DFT results

Cu2AgAl3O6 in C2/m
functional: r²SCAN
transverse speed of sound in a polycrystal: 3.803 km/s
elastic Debye temperature: 582.8 K

ordered NaLaSe1.5S0.5 in Cm, No. 8
functional: GGA-PBEsol
transverse speed of sound in a polycrystal: 2.181 km/s
elastic Debye temperature: 240.5 K

ordered Ta0.75Nb0.25As0.5P0.5 in Cm, No. 8
functional: GGA-PBEsol
transverse speed of sound in a polycrystal: 3.165 km/s
elastic Debye temperature: 413.9 K

Mg3STe2 in Imm2, No. 44
functional: GGA-PBEsol
transverse speed of sound in a polycrystal: 1.985 km/s
elastic Debye temperature: 215.8 K

ZrNiSi2 in P4mm, No. 99
functional: GGA-PBEsol
transverse speed of sound in a polycrystal: 3.234 km/s
elastic Debye temperature: 439.5 K

YGa2Cu3O6 in C2/m
functional: GGA-PBEsol
remark: doubtful: it relaxed to a cell whose proportions differ from the given one's by over 8%
transverse speed of sound in a polycrystal: 2.879 km/s
elastic Debye temperature: 418.9 K

LaY3Co4 in Imm2, No. 44
functional: MACE-MPA-0 (machine-learned potential)
transverse speed of sound in a polycrystal: 2.218 km/s
elastic Debye temperature: 268.9 K

ordered LaZnAs0.75P0.25 in Imm2, No. 44
functional: PET-OMat-S (machine-learned potential)
transverse speed of sound in a polycrystal: 2.497 km/s
elastic Debye temperature: 292.8 K